Computed values

ordered AlSb0.125As0.875 in F-43m, Bi atom occupying a Sb lattice site, chemically ordered alloy
functional: DD-RSH-CAM
nearest-neighbor Bi-Al distance (charge state 0): 2.63 Å
off-centre displacement of the Bi atom at charge 0: 0.01 Å